[detailed balance with unit sticking on r2SCAN+rVV10//rev-vdW-DF2] Ni(PF3)4 adsorbed on Al/Ni-terminated NiAl(110) (remark: the same calculation in rev-vdW-DF2 missed its lab check on binding energies): log10 k_des (s⁻¹) at 200 °C = 12.1, log10 k_des (s⁻¹) at 300 °C = 12.9, log10 k_des (s⁻¹) at 400 °C = 13.4
[r2SCAN] quartz (SiO2) (space group P3221, No. 154), Tc_Si center, net magnetization 3 μB (q = 0), 4 μB (q = -1) (remark: such values missed their lab check): 0 K emission peak width (FWHM) for capture of a CBM electron by the 0 charge state = 0.56 eV, free-to-bound emission linewidth at 0 K (hole capture in charge state -1) = 0.61 eV
[r2SCAN molecular dynamics] initially bare Si(100), with buckled dimers (p(2×2)), after adding 13.5 F per nm², one impact of a neutral 15 eV Ar atom, incident along the normal, on a line that passes 0.72 Å from F 1.0 Å above the top and 1.81 Å from Si 0.2 Å below the top, slab at 0 K, at the moment of the greatest force on the projectile (remark: one trajectory, not a mean): force acting on the projectile = 18.0 eV/Å, distance r from the incident particle to the nearest F atom = 1.71 Å, projectile depth below the topmost host atom (negative if above) = -2.24 Å, projectile KE = 7.09 eV
[HSE06 ΔSCF] Si3N4 on polar-face Al0.25Ga0.75N, N atom (bonded to 2 Si at 1.73 to 1.74 Å and 1 Ga at 1.88 Å; 2.9 Å from the defect's centre; 1.1 Å into the amorphous Si3N4 from the interface at the metal face (0001) of Al0.25Ga0.75N) at an N dangling bond (backed by two Si and one Ga) (charge -1; 1.3 Å into the amorphous Si3N4 from the interface at the metal face (0001) of Al0.25Ga0.75N) in a stack (remark: atoms' shifts narrowly missed their lab check; one small model of the interface): defect-induced shift in the N 1s binding energy of the same atom = -0.58 eV